Q: What does r2SCAN give for an O atom (bonded to 1 In, 1 Ga and 1 Zn; 2.89 Å from the defect) at an O vacancy holding two H (charge 0; as two H on metals; the missing O was bonded to 1 In, 1 Ga and 2 Zn; nearest metals Ga at 1.8 Å, Zn at 2.0 Å, In at 2.2 Å, Zn at 2.3 Å and In at 3.6 Å) in amorphous InGaZnO4 (cooled at 270 K/ps) (remark: such values missed their lab check; a learned potential made the glass)?
A: The C_Q(¹⁷O) is 5.49 MHz and the electric-field-gradient (EFG) asymmetry η is 0.13.

Task: estimate the HSE06 on r2SCAN geometries result for an O atom (bonded to 4 In at 2.11 to 2.28 Å) in amorphous In-Ga-Zn oxide (In:Ga:Zn = 3:1:2) (defect-free, quenched sample 5) (remark: such values missed their lab check; a learned potential made the glass).
Answer: C_Q(¹⁷O) -0.64 MHz

Task: estimate the HSE06 on r2SCAN geometries result for an O atom (bonded to 3 In; 2.93 Å from the defect) at interstitial H (charge +1; as a hydroxyl; nearest metals In at 2.5 Å, In at 2.5 Å, In at 2.7 Å, In at 2.8 Å and In at 2.9 Å) in amorphous In2O3 (a-In2O3) (remark: such values missed their lab check; a learned potential made the glass).
Answer: C_Q(¹⁷O) 5.27 MHz

Q: What does LAK on r2SCAN geometries give for an O atom (bonded to 3 In; 2.32 Å from the defect) at an O vacancy (charge +2; the missing O was bonded to 4 In; nearest metals In at 2.1 Å, In at 2.2 Å, In at 2.4 Å, In at 2.8 Å and In at 3.6 Å) in amorphous indium-zinc oxide (5:1 In:Zn) (remark: such values missed their lab check; a learned potential made the glass)?
A: The C_Q(¹⁷O) is 5.45 MHz.